Calculated properties

Formula, Case, Functional, Remark, "ΔE_removal at the most favorable site found, with any ligands drawn from the surface [eV]"
AlN(0001) after 6.0 HF per nm² adsorb on a surface having three Al–OH and one Al–H2O per four top-layer Al atoms, "removal of one surface atom as NH3(g), 1.00 nm² surface cell", HSE06//r²SCAN+rVV10, "not checked against measurements; a rebuilt layer, which a real surface needn't reach; an upper bound; the polar slab has an unscreened field; the starting surface has a lower form", 0.50
"SrTiO3(001) (tetragonal, SrO-terminated), bare before adsorption of 9.9 HF per nm²", "removal of one surface atom as SrF2(g), 1.21 nm² surface cell", HSE06//r²SCAN+rVV10, "not checked against measurements; a rebuilt layer, which a real surface needn't reach; an upper bound", 3.75